Computed values

Within RPBE//rev-vdW-DF2, HCl adsorbed on the H-precovered (12.8 nm⁻²), Al/Ni-terminated NiAl(110) surface (slab area 0.94 × 10⁻¹⁴ cm² per cell) (remark: the same calculation in rev-vdW-DF2 missed its lab check on clean surfaces) is found to have an adsorption energy ΔE_ads (exothermic negative) of 0.03 eV and an adsorption energy difference from the bare surface (positive if weaker) of 0.03 eV. Within HSE06-D3//r²SCAN+rVV10, atomic N adsorbed on GaAs(100)-(2×2), ending in As-S pairs (adsorbate surface density 0.78 × 10¹⁸ m⁻²) (remark: not checked against measurements) is found to have an adsorbate binding energy E_b (more negative = stronger binding) of -3.79 eV and an adsorption energy per half N2 molecule consumed, free N2 as reference of 1.12 eV. Within RPBE//rev-vdW-DF2, SiH3Cl adsorbed on Si-terminated IrSi(011) (axes b < a < c) precovered with 5.1 F per nm² (slab area 1.57 × 10⁻¹⁴ cm² per cell) (remark: the same calculation in rev-vdW-DF2 missed its lab check on clean surfaces; it may split as it lands) is found to have an adsorption energy ΔE_ads (exothermic negative) of 0.15 eV. RuO4 on hydroxylated β-Ga2O3(010) with 5.8 μ1-OH and 5.8 bridging OH per nm² (molecularly adsorbed at 0.73 per nm²) was studied in ωB97M-V//r²SCAN+rVV10 (remark: not checked against measurements), where its adsorbate binding energy E_b (more negative = stronger binding) equals -0.62 eV. the N2/Rh(100) adsorption system was studied in rev-vdW-DF2 (remark: this method missed its lab check), where its adsorption energy ΔE_ads (exothermic negative) equals -0.74 eV and its formation energy with NH3(g) and H2(g) as reference states equals 0.95 eV. CH3 adsorbed on Co/Si-terminated CoSi(100) precovered with 8.5 Cl per nm² (1.17 nm² cell) was studied in RPBE//rev-vdW-DF2 (remark: the same calculation in rev-vdW-DF2 missed its lab check on clean surfaces; the surface itself rearranges), where its adsorption energy ΔE_ads (exothermic negative) equals -0.35 eV and its adsorption energy difference from the bare surface (positive if weaker) equals 1.43 eV. CH3OH(ad) on an Ir(211) slab preloaded with 1.6 C5H4Et groups per nm² (slab area 1.82 × 10⁻¹⁴ cm² per cell) was studied in optB88-vdW//rev-vdW-DF2 (remark: the same calculation in rev-vdW-DF2 missed its lab check on clean surfaces), where its adsorption energy ΔE_ads (exothermic negative) equals -0.82 eV. AlI adsorbed on the Cl-precovered (7.8 nm⁻²), Al/Ir-terminated IrAl(110) surface (slab area 1.02 × 10⁻¹⁴ cm² per cell) was studied in r²SCAN+rVV10//rev-vdW-DF2 (remark: the same calculation in rev-vdW-DF2 missed its lab check on clean surfaces; the layer rearranges into a higher form than its reference, and a lower one may exist), where its adsorption energy ΔE_ads (exothermic negative) equals -3.73 eV and its adsorption energy difference from the bare surface (positive if weaker) equals 0.26 eV. Within RPBE-D3//r²SCAN+rVV10, OH on GaN(0001) with one in four top Ga atoms left bare and the other three H-capped (molecularly adsorbed at 0.95 per nm²) (remark: not checked against measurements; a self-trapped state could be lower; the gap nearly closes, so it's sensitive to the cell and method; the slab has an unscreened polarization field; at best metastable, as a reacted form is lower in r2SCAN+rVV10; a bond of the surface opens) is found to have an adsorbate binding energy E_b (more negative = stronger binding) of -1.98 eV. Within RPBE-D3//r²SCAN+rVV10, OH adsorbed on AlN(10-10), with one OH on each top Al and one H on each top N (molecularly adsorbed at 1.08 per nm²) (remark: not checked against measurements; the surface is metastable, as it has a lower form; at best metastable, as a reacted form is lower in r2SCAN+rVV10; a bond of the surface opens) is found to have an adsorbate binding energy E_b (more negative = stronger binding) of -0.35 eV. Within RPBE//rev-vdW-DF2, CH3Cl on aluminum-terminated D0₂₃-structured ZrAl3(110) (remark: the same calculation in rev-vdW-DF2 missed its lab check) is found to have an adsorption energy ΔE_ads (exothermic negative) of 0.01 eV and a ΔE_f (vs. CH4(g), HCl(g), H2(g)) of 0.95 eV. Within r²SCAN+rVV10//rev-vdW-DF2, Al(N(CH3)2)3 adsorbed on Al-terminated θ-CuAl2(001) precovered with 2.2 Me-amd per nm² (1.83 nm² cell, Me-amd: N,N'-dimethylacetamidinate) (remark: the same calculation in rev-vdW-DF2 missed its lab check on clean surfaces; the layer rearranges into a higher form than its reference, and a lower one may exist; the layer has a lower arrangement that the search missed) is found to have an adsorption energy ΔE_ads (exothermic negative) of -2.15 eV and an adsorption energy difference from the bare surface (positive if weaker) of 0.77 eV. Within optB88-vdW//rev-vdW-DF2, MoF5 on F/Mo(110) at an F precoverage of 10.7 atoms/nm² (slab area 1.12 × 10⁻¹⁴ cm² per cell) (remark: the same calculation in rev-vdW-DF2 missed its lab check on clean surfaces; the layer rearranges into a higher form than its reference, and a lower one may exist; an adsorbed state may be short-lived; it may split as it lands; the layer has a lower arrangement that the search missed) is found to have an adsorption energy ΔE_ads (exothermic negative) of -2.59 eV and an adsorption energy difference from the bare surface (positive if weaker) of 1.50 eV. Within HSE06-D3//r²SCAN+rVV10, Mo(CO)6 on suspended monolayer hexagonal BN (molecularly adsorbed at 0.74 per nm²) (remark: not checked against measurements) is found to have an adsorbate binding energy E_b (more negative = stronger binding) of -0.43 eV. Within optB88-vdW//rev-vdW-DF2, SiHCl3 adsorbed on I-precovered (6.5 nm⁻²) Si-terminated TaSi2(10-12) (slab area 1.53 × 10⁻¹⁴ cm² per cell) (remark: the same calculation in rev-vdW-DF2 missed its lab check on clean surfaces; the surface itself rearranges; an adsorbed state may be short-lived; the search may have missed a lower arrangement of the layer) is found to have an adsorption energy ΔE_ads (exothermic negative) of -0.46 eV and an adsorption energy difference from the bare surface (positive if weaker) of 0.05 eV. Within RPBE//rev-vdW-DF2, SiH2Cl2 adsorbed on Ru/Si-terminated CsCl-type RuSi(110) precovered with 3.1 PF3 per nm² (slab area 0.97 × 10⁻¹⁴ cm² per cell) (remark: the same calculation in rev-vdW-DF2 missed its lab check on clean surfaces; it may split as it lands) is found to have an adsorption energy ΔE_ads (exothermic negative) of 0.06 eV. AlH3(N(CH3)3)/Ru(0001) precovered with F at a density of 11.8 nm⁻² (slab area 1.02 × 10⁻¹⁴ cm² per cell) was studied in optB88-vdW//rev-vdW-DF2 (remark: the same calculation in rev-vdW-DF2 missed its lab check on clean surfaces; an adsorbed state may be short-lived; it may split as it lands), where its adsorption energy ΔE_ads (exothermic negative) equals -4.20 eV. HfCpCl3 adsorbed on Si-terminated HfSi(210) (axes b < c < a) was studied in rev-vdW-DF2 (remark: this method missed its lab check), where its adsorption energy ΔE_ads (exothermic negative) equals -2.38 eV and its formation energy relative to Hf(s), CH4(g), HCl(g) and H2(g) equals -1.95 eV. Within r²SCAN+rVV10//rev-vdW-DF2, SiH2Cl2 adsorbed on Ni-terminated δ-Ni2Si(100) (axes b < a < c) precovered with 13.4 Si per nm² (slab area 1.05 × 10⁻¹⁴ cm² per cell) (remark: the same calculation in rev-vdW-DF2 missed its lab check on clean surfaces) is found to have an adsorption energy ΔE_ads (exothermic negative) of -0.43 eV. SiMe4 adsorbed on bare Cu(100) (coverage 0.99 per nm², intact) was studied in vdW-DF2 (remark: the same calculation in r2SCAN+rVV10 missed its lab check), where its adsorbate binding energy E_b (more negative = stronger binding) equals -0.36 eV. CF2 on the α-cristobalite SiO2(101) facet with 4.9 NH2 moieties per nm² (molecularly adsorbed at 0.61 per nm²) was studied in HSE06-D3//r²SCAN+rVV10 (remark: not checked against measurements; the surface is metastable, as it has a lower form; at best metastable, as a reacted form is lower in r2SCAN+rVV10), where its adsorbate binding energy E_b (more negative = stronger binding) equals -0.58 eV. TaF4 adsorbed on Al-terminated Al3Ta(110) precovered with 2.9 C2H5 per nm² (1.4 nm² cell) was studied in RPBE//rev-vdW-DF2 (remark: the same calculation in rev-vdW-DF2 missed its lab check on clean surfaces), where its adsorption energy ΔE_ads (exothermic negative) equals -1.81 eV and its adsorption energy difference from the bare surface (positive if weaker) equals 0.11 eV. Within RPBE-D3//r²SCAN+rVV10, adsorption structure of SiH3 on bare, non-hydroxylated m-HfO2(-111) (molecularly adsorbed at 0.76 per nm²) (remark: not checked against measurements) is found to have an adsorbate binding energy E_b (more negative = stronger binding) of -1.16 eV. Within RPBE-D3//r²SCAN+rVV10, SiH2(NHtBu)2 adsorbed on Ge(100)-(2×1), with one OH and one H on each dimer, and every OH on the same side of the row (molecularly adsorbed at 0.39 per nm²) (remark: not checked against measurements; at best metastable, as a reacted form is lower in r2SCAN+rVV10) is found to have an adsorbate binding energy E_b (more negative = stronger binding) of -0.90 eV.